Computed values

Formula  Space group  Case  Method  Result
MnFe2PdNi2  Pmmm  external pressure of 1.5 GPa  PBEsol  lattice constant a 2.559 Å; lattice constant b 3.547 Å; lattice constant c 7.629 Å; density 9.360 g/cm³; mean distance to the nearest neighbour 2.460 Å; shortest distance from Pd to its first shell of neighbours 2.559 Å
Co2Ni2AgAl5  P2/m  at 6 GPa  r²SCAN  lattice constant a 6.460 Å; lattice constant b 2.787 Å; lattice constant c 6.650 Å; density 6.634 g/cm³; mean distance to the nearest neighbour 2.451 Å; shortest distance from Al to its first shell of neighbours 2.407 Å
Ca4N2Se  Cmcm  external pressure of 15 GPa  HSE06  lattice constant a 3.544 Å; lattice constant b 11.59 Å; lattice constant c 11.52 Å; density 3.753 g/cm³; mean distance to the nearest neighbour 2.366 Å; shortest distance from N to its first shell of neighbours 2.260 Å
Rh3IrAl4  P4/mmm  -  r²SCAN  lattice constant a 2.980 Å; lattice constant c 11.94 Å; density 9.537 g/cm³; mean distance to the nearest neighbour 2.579 Å; shortest distance from Rh to its first shell of neighbours 2.575 Å; longest distance from Rh to its first shell of neighbours 2.581 Å